Calculated properties

Formula & Symmetry & Theory & Result \\
\hline
Ba$_{4}$AgZn$_{3}$ & Pmm2 & DFT-r2SCAN & per-atom electron population of the occupied Ba(5p) states 6.0; E$_{F}$-referenced center of mass of the occupied Ba 5p partial DOS -14.36 eV; per-atom electron population of the occupied Ag(4d) states 9.9; E$_{F}$-referenced center of mass of the occupied Ag 4d partial DOS -4.94 eV; per-atom electron population of the occupied Zn(3d) states 10; E$_{F}$-referenced center of mass of the occupied Zn 3d partial DOS -7.22 eV \\
K$_{2}$Os$_{3}$O$_{5}$Cl$_{7}$ & C2/c & DFT-r2SCAN & per-atom electron population of the occupied Cl(3p) states 5.4; E$_{F}$-referenced center of mass of the occupied Cl 3p partial DOS -2.98 eV \\
NiMnTe & F-43m & DFT-r2SCAN & per-atom electron population of the occupied Ni(3d) states 9.0; E$_{F}$-referenced center of mass of the occupied Ni 3d partial DOS -2.50 eV; per-atom electron population of the occupied Mn(3d) states 5.5; E$_{F}$-referenced center of mass of the occupied Mn 3d partial DOS -3.59 eV; per-atom electron population of the occupied Te(5s) states 1.8; E$_{F}$-referenced center of mass of the occupied Te 5s partial DOS -13.20 eV \\
GeNb$_{3}$O$_{6}$ & P6$_{3}$/mcm & DFT-r2SCAN & per-atom electron population of the occupied Ge(4s) states 1.8; E$_{F}$-referenced center of mass of the occupied Ge 4s partial DOS -6.42 eV; per-atom electron population of the occupied Ge(4p) states 1.0; E$_{F}$-referenced center of mass of the occupied Ge 4p partial DOS -5.28 eV; per-atom electron population of the occupied Nb(4d) states 3.2; E$_{F}$-referenced center of mass of the occupied Nb 4d partial DOS -3.32 eV \\
Sr(ClO$_{4}$)$_{2}$·4H$_{2}$O & P$\bar{1}$ & r²SCAN+rVV10 & per-atom electron population of the occupied H(1s) states 0.3; occupied H 1s band center relative to the valence band maximum -6.13 eV; per-atom electron population of the occupied Cl(3p) states 1.4; occupied Cl 3p band center relative to the valence band maximum -7.17 eV; per-atom electron population of the occupied O(2p) states 4.8; occupied O 2p band center relative to the valence band maximum -2.72 eV \\
TlCo(SO$_{4}$)$_{2}$ & C2/m & r²SCAN+U & per-atom electron population of the occupied S(3p) states 1.2; occupied S 3p band center relative to the valence band maximum -6.16 eV; per-atom electron population of the occupied O(2p) states 4.9; occupied O 2p band center relative to the valence band maximum -2.98 eV \\
LaCoB$_{3}$O$_{7}$ & Cmme & r²SCAN+U & per-atom electron population of the occupied La(5d) states 1.0; occupied La 5d band center relative to the valence band maximum -4.18 eV; per-atom electron population of the occupied La(4f) states 0.2; occupied La 4f band center relative to the valence band maximum -3.03 eV; per-atom electron population of the occupied Co(3d) states 7.2; occupied Co 3d band center relative to the valence band maximum -2.45 eV \\
Li$_{2}$Ac$_{3}$OsO$_{9}$ & P$\bar{3}$m1 & DFT-r2SCAN & per-atom electron population of the occupied Ac(6d) states 1.0; E$_{F}$-referenced center of mass of the occupied Ac 6d partial DOS -3.05 eV; per-atom electron population of the occupied Ac(5f) states 0.4; E$_{F}$-referenced center of mass of the occupied Ac 5f partial DOS -2.63 eV; per-atom electron population of the occupied Os(5d) states 4.8; E$_{F}$-referenced center of mass of the occupied Os 5d partial DOS -6.33 eV \\
KAg$_{2}$CuCl$_{6}$ & P1 & r²SCAN+U+rVV10 & per-atom electron population of the occupied Cl(3p) states 5.6; E$_{F}$-referenced center of mass of the occupied Cl 3p partial DOS -2.74 eV \\
YPt$_{2}$GaAl & I$\bar{4}$m2 & DFT-r2SCAN & per-atom electron population of the occupied Y(4d) states 1.9; E$_{F}$-referenced center of mass of the occupied Y 4d partial DOS -2.87 eV; per-atom electron population of the occupied Pt(5d) states 9.0; E$_{F}$-referenced center of mass of the occupied Pt 5d partial DOS -3.95 eV; per-atom electron population of the occupied Ga(4s) states 1.1; E$_{F}$-referenced center of mass of the occupied Ga 4s partial DOS -7.38 eV \\
Mn$_{3}$VS$_{8}$ & P6$_{3}$mc & DFT-r2SCAN & per-atom electron population of the occupied Mn(3d) states 5.2; E$_{F}$-referenced center of mass of the occupied Mn 3d partial DOS -3.76 eV; per-atom electron population of the occupied V(3d) states 3.7; E$_{F}$-referenced center of mass of the occupied V 3d partial DOS -2.54 eV; per-atom electron population of the occupied S(3p) states 4.5; E$_{F}$-referenced center of mass of the occupied S 3p partial DOS -3.33 eV \\
Hf$_{2}$ZrGa & P4/mmm & DFT-r2SCAN & per-atom electron population of the occupied Hf(5d) states 3.0; E$_{F}$-referenced center of mass of the occupied Hf 5d partial DOS -1.68 eV; per-atom electron population of the occupied Zr(4d) states 3.2; E$_{F}$-referenced center of mass of the occupied Zr 4d partial DOS -1.67 eV; per-atom electron population of the occupied Ga(4s) states 1.1; E$_{F}$-referenced center of mass of the occupied Ga 4s partial DOS -6.99 eV \\
Hf$_{6}$Zn$_{5}$In & Immm & DFT-r2SCAN & per-atom electron population of the occupied In(5p) states 2.8; E$_{F}$-referenced center of mass of the occupied In 5p partial DOS -2.94 eV \\
BaMo$_{3}$As$_{3}$ & P6$_{3}$/m & DFT-r2SCAN & per-atom electron population of the occupied Ba(5p) states 6.0; E$_{F}$-referenced center of mass of the occupied Ba 5p partial DOS -13.32 eV; per-atom electron population of the occupied Mo(4d) states 5.2; E$_{F}$-referenced center of mass of the occupied Mo 4d partial DOS -2.24 eV; per-atom electron population of the occupied As(4s) states 1.7; E$_{F}$-referenced center of mass of the occupied As 4s partial DOS -10.49 eV \\
Ba$_{8}$Pd$_{5}$Ag & I$\bar{4}$ & DFT-r2SCAN & per-atom electron population of the occupied Ba(5p) states 6.0; E$_{F}$-referenced center of mass of the occupied Ba 5p partial DOS -14.16 eV; per-atom electron population of the occupied Pd(4d) states 9.7; E$_{F}$-referenced center of mass of the occupied Pd 4d partial DOS -2.67 eV; per-atom electron population of the occupied Ag(4d) states 9.9; E$_{F}$-referenced center of mass of the occupied Ag 4d partial DOS -5.11 eV \\
TlZnCrF₆ & #149 & r²SCAN+U & per-atom electron population of the occupied Cr(3d) states 3.9; occupied Cr 3d band center relative to the valence band maximum -2.14 eV; per-atom electron population of the occupied F(2p) states 5.7; occupied F 2p band center relative to the valence band maximum -3.87 eV \\